{"formula": "CuAu-I-type MnPd", "case": "(001) biaxial strain, ε = +1%", "xc": "SOGGA", "electronic density of states near the Fermi level (within about 0.4 eV) [states/eV per atom]": 0.516, "Γ-point frequency of the computational cell's topmost phonon branch [cm-1]": 229.5, "largest single-site spin moment (m_max) [Bohr magnetons]": 3.655, "strain energy Es [meV atom⁻¹]": 1.258, "mean in-plane stress (negative in compression) [GPa]": 1.556, "experimental value": "unstrained MnPd (CuAuI type, P4/mmm): ordered moment = 4.4 μB (for Mn, 298 K, neutron diffraction)"}
{"formula": "SnGeSi4", "sg": "I-4m2, no. 119", "xc": "GAM", "theoretical band gap Eg [eV]": 0.5}
{"formula": "Rb2TeBr4I2", "sg": "I4/m, no. 87", "xc": "SCAN", "atomic volume [Å^3/atom]": 38}
{"formula": "TiPt2Se6", "sg": "P-3m1", "case": "at 6 GPa", "xc": "rev-vdW-DF2", "electronic density of states near the Fermi level (within about 0.2 eV) [states/eV per atom]": 0.286}
{"formula": "Ti3Cu4Sn2", "sg": "P-62m, no. 189", "xc": "GGA-PBEsol", "bulk modulus K [GPa]": 132}
{"formula": "distrontium cuprate", "sg": "Immm, no. 71", "case": "(001) biaxial strain, ε = -1.2%", "xc": "HSE", "remark": "without LO-TO splitting", "highest-frequency Γ mode without LO–TO splitting [cm-1]": 554}
{"formula": "RbAcSe2", "sg": "P6_3/mmc, no. 194", "xc": "r²SCAN+D4", "formation enthalpy [eV per atom]": -2.1}
{"formula": "MgHg2Zn3S6", "sg": "P3m1, no. 156", "xc": "r²SCAN+D3(BJ)-ATM", "atomic volume [Å^3/atom]": 22}
{"formula": "Sc2RuAl", "sg": "Fm-3m, no. 225", "xc": "WC", "atomic volume [Å^3/atom]": 17}
{"formula": "SnFe3Ge2", "sg": "P6/mmm, no. 191", "case": "under uniaxial strain of -0.5% in the [11-20] direction", "xc": "SevenNet-l3i5 (machine-learned potential)", "atomic volume [Å^3/atom]": 15}
{"formula": "CaPdO3", "sg": "P63mc", "case": "on the lattice of BaPdO3", "xc": "HSE", "average distance from each atom to its closest neighbor [angstrom]": 2.031, "average of the 9 shortest interatomic distances from the Ca site [angstrom]": 2.865}
{"formula": "InAl3P3As", "sg": "Pm", "xc": "r²SCAN+SOC", "atomic volume [Å^3/atom]": 22}